CaPtP (P-6m2)
functional: DFT-PBEsol
density of electronic states g(E) within roughly 0.2 eV on either side of the Fermi level: 0.416 states/eV per atom
mean Fermi speed: 6.584 10⁵ m/s
directionally averaged bare plasma frequency: 5.402 eV
bare in-plane plasma frequency ω_p,ab: 6.369 eV
c-axis unscreened plasma energy: 2.532 eV
(ρλ)_avg over directions: 13.14 10⁻¹⁶ Ω m²

Co4ZrTaSi4 (Cmmm), +1.6% biaxial strain in the (001) plane, other dimensions held
functional: MS-B86bl
density of electronic states g(E) within roughly 0.2 eV on either side of the Fermi level: 0.421 states/eV per atom
E(ε) − E(0): 10.21 meV atom⁻¹
average in-plane normal stress (+ tensile, − compressive): 7.772 GPa